Formula & Space group & System & observed & Theory & Remark & Calculated band gap [eV] \\
\hline
AgLaMgSi$_{2}$(100) surface & No. 119 & t$_{film}$ = 6.4 Å & - & r²SCAN+SOC & - & 0.00 \\
MnSc$_{2}$Ge$_{2}$(100) surface & No. 127 & t$_{film}$ = 13.0 Å & - & HISS & not the ground state & 0.00 \\
AlIn7P2Sb6 & Pm & - & - & r2SCAN & - & 0.00 \\
Ga$_{3}$RhSc$_{4}$(110) surface & No. 123 & t$_{film}$ = 9.3 Å & - & HSE06 & - & 0.00 \\
Ga$_{2}$Ni$_{5}$Pt$_{2}$(001) surface & No. 12 & t$_{film}$ = 11.0 Å & - & r2SCAN & - & 0.00 \\
RuTaHf$_{2}$(110) surface & No. 123 & t$_{film}$ = 9.1 Å & - & HSE06 & - & 0.00 \\
Sc$_{3}$LuC$_{3}$ & No. 9 & - & - & DD-r²SCANH+SOC & - & 0.94 \\
RhTi$_{2}$N(11$\bar{2}$0) surface & No. 166 & t$_{film}$ = 5.8 Å & - & HSE06 & - & 0.00 \\
SiCN$_{2}$ & No. 31 & - & - & HSE06 & - & 2.70 \\
PdSnSe4 & C2/m & - & - & SCAN+rVV10 & - & 0.17 \\
Cu$_{4}$MoWSe$_{8}$ & I-4m2 & - & - & r²SCAN+rVV10 & - & 0.93 \\
NiSe5SF2 & P1 & - & - & HSE06 & - & 1.90 \\
CuZnHgBSe4 & C2 & - & - & HSE06 & - & 1.25 \\
Ta$_{4}$N$_{5}$ & - & slab model of the (100) surface, about 14 Å thick, with carbon in place of the outermost nitrogen & - & HSE06 & - & 0.00 \\
AuAlTe2 & I-42d & - & - & HSE06 & - & 1.14 \\
MnSrSi & - & slab model of the (100) surface, roughly 10 angstroms thick, using the ordered phase's crystallographic axes & - & PBEsol+DMFT & - & 0.00 \\
Au$_{3}$Na$_{2}$KAs$_{2}$ & No. 166 & - & - & r2SCAN & - & 0.46 \\
MgSbSe$_{2}$Br & - & slab model of the (110) surface, ca. 11 Å thick, in the ordered crystal's own setting, outermost Br sites occupied by Cl & - & HSE06 & - & 2.29 \\
cubic calcium hexafluorozirconate & No. 225 & - & - & HISS & - & 10.52 \\
Sn$_{2}$V$_{4}$Nb$_{3}$(11$\bar{2}$0) surface & No. 164 & t$_{film}$ = 4.5 Å & - & PBEsol & - & 0.00 \\
HfNiAuAl & P-3m1 & (10-10) surface, 3.7 Å film & - & PBEsol+DMFT & - & 0.00 \\
La$_{6}$Te$_{3}$SeS$_{2}$ & No. 12 & - & - & PBEsol & - & 0.00 \\
orthorhombic-I zirconium oxide(010) surface & No. 61 & t$_{film}$ = 5.0 Å & bulk ZrO2 (monoclinic, P21/c): band gap = 5.83 eV (direct) & HSE06 & - & 5.19 \\
monoclinic Cd2Zn3TeSSe3 & #6 & - & - & HSE06 & - & 1.47 \\